Computed values

Within r2SCAN+rVV10 with HSE06 band edges, zinc in an interstitial position in 2H-MoS2 (with the pure elements as reservoirs) (remark: a lower state may be missing; not checked against measurements) is found to have a defect formation energy E^f for a mid-gap Fermi level of 1.36 eV and a most stable charge state with the Fermi level at midgap of 1 e.
Within r2SCAN with HSE06 band edges, copper in an interstitial position in AlAs (with the pure elements as reservoirs) (remark: a lower state may be missing; not checked against measurements) is found to have a defect formation energy E^f for a mid-gap Fermi level of 1.32 eV and a most stable charge state with the Fermi level at midgap of 1 e.
Within r2SCAN with HSE06 band edges, magnesium-site palladium in MgO (with the pure elements as reservoirs) (remark: not checked against measurements) is found to have a defect formation energy E^f for a mid-gap Fermi level of 6.11 eV and a most stable charge state with the Fermi level at midgap of 0.00 e.
B on O's site in MgAl2O4 spinel in Fd-3m (with the pure elements as reservoirs) was studied in r2SCAN with HSE06 band edges (remark: an unsure finite-size correction; not checked against measurements), where its defect formation energy E^f for a mid-gap Fermi level equals 10.06 eV and its most stable charge state with the Fermi level at midgap equals 3 e.
Within r2SCAN with HSE06 band edges, aluminum-site platinum in CuAu-I GaAlAs2 (an ordered alloy, in the growth that favours it most, with chemical potentials relative to the elements of -1.24 eV for Pt and -0.98 eV for Al) (remark: not checked against measurements) is found to have a defect formation energy E^f for a mid-gap Fermi level of 2.71 eV.
Within rev-vdW-DF2 with HSE06 band edges, zirconium-site palladium in ZrO2 in Pca2_1, orthorhombic (with the pure elements as reservoirs) (remark: not checked against measurements) is found to have a defect formation energy E^f for a mid-gap Fermi level of 9.78 eV and a most stable charge state with the Fermi level at midgap of -2 e.
Gallium-site tantalum in beta-Ga2O3 in C2/m, monoclinic (on the 4i site with 6 O neighbours at a mean 2.00 Å, with the pure elements as reservoirs) was studied in rev-vdW-DF2 with HSE06 band edges (remark: a lower state may be missing; not checked against measurements), where its defect formation energy E^f for a mid-gap Fermi level equals -3.58 eV and its most stable charge state with the Fermi level at midgap equals 2 e.
Within r2SCAN with HSE06 band edges, P on Te's site in alpha-TeO2 in P41212 (with the pure elements as reservoirs) (remark: not checked against measurements) is found to have a defect formation energy E^f for a mid-gap Fermi level of -2.53 eV and a most stable charge state with the Fermi level at midgap of 1 e.
Within hybrid DFT (HSE06), antimony-site silicon in InSb (with the pure elements as reservoirs) (remark: an unsure finite-size correction; not checked against measurements) is found to have a defect formation energy E^f for a mid-gap Fermi level of 1.21 eV, a most stable charge state with the Fermi level at midgap of -1 e and an energy of formation for net charge -1 with the electron chemical potential at the VBM of 1.39 eV.
Within hybrid DFT (HSE06), arsenic-site tin in monoclinic As2Se3 (on the 4e site with 3 Se neighbours at a mean 2.42 Å, with the pure elements as reservoirs) (remark: not checked against measurements) is found to have a defect formation energy E^f for a mid-gap Fermi level of 0.03 eV, a most stable charge state with the Fermi level at midgap of -1 e, an energy of formation for net charge +1 with the electron chemical potential at the VBM of -0.53 eV, an energy of formation for net charge 0 with the electron chemical potential at the VBM of 0.22 eV and an energy of formation for net charge -1 with the electron chemical potential at the VBM of 1.06 eV.
Within rev-vdW-DF2 with HSE06 band edges, zirconium-site aluminum in HfZrO4 in Cmmm, orthorhombic (with the pure elements as reservoirs) (remark: not checked against measurements) is found to have a defect formation energy E^f for a mid-gap Fermi level of 2.51 eV and a most stable charge state with the Fermi level at midgap of -1 e.
Silicon-site aluminum in GeSi3 in P-4m2, tetragonal (an ordered alloy, on the 2g site with 2 Si + 2 Ge neighbours at a mean 2.38 Å, with the pure elements as reservoirs) was studied in rev-vdW-DF2 with HSE06 band edges (remark: not checked against measurements), where its defect formation energy E^f for a mid-gap Fermi level equals 0.50 eV and its most stable charge state with the Fermi level at midgap equals -1 e.